First-principles data

r²SCAN+rVV10 gives the reaction O-[C4H12NSi]* + HfCl4 → O-HfCl3* + [C4H12NSi]Cl at a full inhibitor layer of bis(dimethylamino)dimethylsilane (bound by SiMe2(NMe2)2 + H* → SiC4H12N* + C2H7N; 2.0 per nm²), less one molecule per cell, on (0001) surface of β-Si3N4 with 6.0 OH and 6.0 NH groups per square nanometre (1.50 nm² cell) (remark: not checked against measurements; the slab has a lower form) an E_TS relative to the separated reactants of 1.99 eV, a ΔE‡ (from the adsorbed state) of 3.64 eV, a ΔE, separated reactants → adsorbed products of -0.33 eV and a ΔE_r for non-interacting reactants going to non-interacting products of 0.51 eV. HSE06-D3(BJ)//r²SCAN+rVV10 with a ωB97M-V cluster correction gives the etch step (*Si)2(*SiF)SiF + H2O(g) → (*Si)2SiF(OH) + *SiHF (H2O breaking the Si-Si dimer bond) on Si(100)-(2×1), with one F on each dimer atom (1.18 nm² cell) (remark: r2SCAN+rVV10 missed its lab check on barriers) an intrinsic activation barrier (referenced to the adsorbed reactants) of 1.15 eV, a TS energy relative to isolated reactants of 0.68 eV and a reverse activation barrier of 2.02 eV. LC-ωPBE gives a N3≡Ga• dangling bond near the SiO2/Al0.25Ga0.75N polar-face interfaces (0.6 Å into the Al0.25Ga0.75N from interface 1, the metal face, (0001), of Al0.25Ga0.75N against SiO2, total charge 0, reaction: Ga• + H2O → Ga-OH + H) (remark: one path at one site in one model; the released atom ends up bonded, not free; an end point may not be fully relaxed; may include a change elsewhere in the stack; the end is hardly a minimum; the products have a lower arrangement; not checked against measurements) a final-state energy relative to the isolated neutral dangling bond and gas-phase H2O of 0.46 eV. RPBE on rescaled r²SCAN geometries gives a free-standing 0.72 nm thick (100) film of Cu (space group Fm-3m) (4 atomic layers, with 7.8 F atoms/nm² adsorbed in an ordered layer on the top face) a N(E_F) per atom of the conductor of 0.279 states/(eV atom). ωB97M-V//ωB97X-D3(BJ) gives the gas-phase dissociative ionization e⁻ + C5F10O → CF3CFC(O)CF3 + CF3⁺ + 2 e⁻ (parent molecule: perfluoro(3-methyl-2-butanone)) a thermochemical onset at 0 K of 12.32 eV. transition-state theory on r²SCAN+rVV10 predicts that MoO2Cl2 adsorbed on a full inhibitor layer of acetic acid (bound by AcOH → C2H3O2* + ½ H2; 7.6 per nm²), less one molecule per cell, on clean (0001) facet of Ru (1.57 nm² cell) (remark: not checked against measurements; the adsorbed precursor is ionized, so this holds only at about one per cell; with estimated vibrations) has a molecular desorption activation energy from the local Arrhenius slope at 400 °C of 0.55 eV, a log10 of the attempt frequency for molecular desorption in s⁻¹ at 400 °C of 16.4, a log10 of the molecular desorption rate constant in s⁻¹ at 250 °C of 11.1, a log10 of the molecular desorption rate constant in s⁻¹ at 400 °C of 12.3 and a log10 of the molecular desorption rate constant in s⁻¹ at 550 °C of 13.1. r2SCAN predicts that an H atom (neighbours In at 1.83 Å (which has 4 O), Zn at 1.86 Å (3 O); nearest O at 2.56 and 2.76 Å) at an O vacancy holding two H (charge +1; as two H on metals; the missing O was bonded to 1 In and 3 Zn; nearest metals In at 1.9 Å, Zn at 2.1 Å, Zn at 2.2 Å, Zn at 2.4 Å and In at 3.3 Å) in amorphous indium zinc oxide with an atomic In:Zn ratio of 1:3 (remark: a learned potential made the glass; the structure isn't a minimum in HSE06; this form is never the stable one in HSE06) has a ¹H isotropic hyperfine coupling constant of 9.2 MHz, an A_min(¹H) (hyperfine principal value of smallest magnitude) of 7.4 MHz, a principal value of A(¹H) with the second-largest magnitude of 7.7 MHz and a ¹H hyperfine interaction along the principal axis of strongest coupling of 12.3 MHz. r²SCAN+rVV10 predicts that the reaction Si-Si + H2O → Si-OH + H-Si of one molecule with one Si-Si bond in silicon-rich hydrogenated amorphous silicon nitride (SiN:H) with 13% H (modelled as Si52N56H16) (at one 2.34 Å bond picked as typical, with the attacked Si bonded to 3 N and 1 Si, and the leaving Si to 2 N and 2 Si at angles of 98°, 118° and 121° to the bond, with the molecule beside it, before it reacts) (remark: the glass is a bond-switching model) has a net charge on the attacked Si by Bader partitioning of 2.13 e, a net Bader charge on the departing Si of 1.78 e, a net atomic charge of the molecule's O from Bader analysis of -1.27 e and a Bader charge q(H) of the transferred atom of 0.61 e.